Computed values

| Formula | Symmetry | Case | Functional | Remark | Result |
|---|---|---|---|---|---|
| intermetallic Zr2Zn3Ga | No. 25 | - | r2SCAN | - | lowest optical phonon frequency at Γ (imaginary shown as negative) 100.6 cm^-1 |
| Al5P2SbAs2 | No. 5 | - | GFN1-xTB (tight binding) | - | S-wave velocity of the polycrystalline material 2.960 km s⁻¹; Debye temperature ΘD from the average sound velocity 351.6 K |
| Li4ZrS4 | I-42m | - | PET-OMAD-S+D3(BJ) (machine-learned potential) | - | Voigt–Reuss–Hill shear modulus 13.32 GPa; Young's modulus (Voigt–Reuss–Hill average) 34.90 GPa; elastic constant C11 70.60 GPa; elastic constant C12 18.87 GPa; elastic constant C13 24.50 GPa; elastic constant C33 27.93 GPa |
| intermetallic Pt3Au2 | No. 166 | +4.5% shear strain between [11-20] and [0001] | PBEsol | - | D(E) averaged from about 0.2 eV below to about 0.2 eV above EF 0.982 states/eV per atom; energy relative to the unstrained structure 3.339 meV/atom; shearing stress 1.526 GPa |
| Si4C3Ge | P-43m | at 6 GPa | PBEsol | without LO-TO splitting | maximum zone-center phonon frequency (no LO-TO splitting) 676 cm^-1 |
| zirconium selenide ZrSe | No. 186 | - | HSE06 | doubtful: it includes the strain energy of another functional's geometry | structural energy difference relative to the P-6m2 form 625.7 meV/atom |
| hafnium rhodium platinum silicide HfRhPtSi | No. 119 | - | PBEsol | - | formation energy -0.84 eV/atom |
| magnesium beryllium oxide MgBeO2 | No. 26 | - | HSE06 | - | theoretical band-gap energy 6.34 eV |
| manganese cobalt germanide Mn2CoGe | No. 216 | +3% shear strain between [110] and [001] | MACE-MPA-0 (machine-learned potential) | - | lowest optical phonon frequency at Γ (imaginary shown as negative) 195.5 cm^-1 |
| rubidium cadmium yttrium bromide RbCdYBr6 | No. 149 | - | optB88-vdW | doubtful: it relaxed to a cell whose proportions differ from the given one's by over 8% | volume 36.8 Å³ per atom |
| barium palladium oxide BaPdO3 | No. 182 | - | PBEsol | doubtful | CBM effective mass 1.89 m0 |
| Sb2TlO4F | C2/m | - | SevenNet-0 (machine-learned potential) | - | volume 14.8 Å³ per atom |
| lanthanum palladium iridium germanide LaPdIrGe2 | No. 119 | - | PBEsol | - | elastic constant C33 181.4 GPa; elastic constant C44 70.70 GPa; orientationally averaged unscreened plasma frequency 3.278 eV; ωp (basal plane) 3.304 eV; ħω_p,c 3.225 eV; directionally averaged resistivity–mean free path product 15.94 10⁻¹⁶ Ω m² |
| Ba2CuAgCd2S5 | Cm | - | HSE06 | - | volume 24.1 Å³ per atom |
| SnPt3S6Se2 | No. 156 | - | HSE06+D3(BJ) | - | theoretical minimum direct band gap 1.302 eV; mh* (harmonic average over directions) 0.898 m0 |
| NaYSSe | No. 160 | - | PBEsol | - | CBM effective mass 0.51 m0 |
| lanthanum ruthenium germanide LaRuGe | No. 129 | - | HSE06 | - | volume 22.1 Å³ per atom |
| lanthanum yttrium scandium oxide La5YSc2O12 | No. 1 | - | MACE-MPA-0 (machine-learned potential) | - | bulk modulus B0 119 GPa |
| intermetallic LaCeY6Ag4 | No. 139 | - | PBEsol | doubtful: the average over energy may be far from the value at the Fermi level itself, and can even change the other way | D(E) averaged from about 0.4 eV below to about 0.4 eV above EF 1.469 states/eV per atom |
| sodium lithium cesium sulfide NaLiCs2S2 | No. 12 | - | PET-OMAD-S (machine-learned potential) | - | bulk modulus B0 16 GPa |
| Na4Be4AsP3 | No. 107 | - | LDA | - | theoretical minimum direct band gap 1.484 eV |
| intermetallic LiCu3 | No. 221 | +3.6% shear strain between [110] and [001] | vdW-DF2 | - | lowest optical phonon frequency at Γ (imaginary shown as negative) 127.9 cm^-1 |
| H4SnNCl3 | No. 146 | - | r2SCAN | - | lowest optical phonon frequency at Γ (imaginary shown as negative) 43.82 cm^-1 |
| ZnInGaHfN4 | No. 6 | - | r2SCAN | - | mass per unit volume 7.468 g/cc; mean NN distance 1.998 Å; length of lattice vector a 4.742 Å; b-axis length 3.392 Å; length of lattice vector c 6.697 Å; lattice parameter β (conventional cell) 90.04 deg |
| lanthanum manganese cobalt silicide La2MnCoSi6 | No. 38 | -2.25% biaxial strain in the (001) plane | MACE-MPA-0 (machine-learned potential) | without LO-TO splitting | maximum zone-center phonon frequency (no LO-TO splitting) 350 cm^-1 |
| silver iron vanadium sulfide Ag2FeVS4 | No. 38 | - | HSE06 | not the ground state | formation energy -0.63 eV/atom |
| InAl2BP4 | Amm2 | - | HSE06 | doubtful: it includes the strain energy of another functional's geometry | formation energy -0.30 eV/atom |
| F | No. 69 | at 1 GPa | HSE06+D3 | without LO-TO splitting | maximum zone-center phonon frequency (no LO-TO splitting) 1102 cm^-1 |
| YAu2Si2 | I4/mmm | - | HSEsol | - | D(E) averaged from about 0.2 eV below to about 0.2 eV above EF 0.189 states/eV per atom |
| Ga3Al2P4Sb | No. 160 | - | r2SCAN | - | formation energy -0.50 eV/atom |
| CsRbK2BeAs2 | No. 160 | - | MACE-MPA-0 (machine-learned potential) | - | lowest optical phonon frequency at Γ (imaginary shown as negative) 27.68 cm^-1 |
| ZrRu6P4 | P-6m2 | - | PET-OMAD-S (machine-learned potential) | - | elastic constant C44 77.57 GPa; ν (Hill average) 0.326; aggregate compressional wave velocity VP 6.420 km s⁻¹; S-wave velocity of the polycrystalline material 3.260 km s⁻¹; Debye temperature ΘD from the average sound velocity 457.5 K |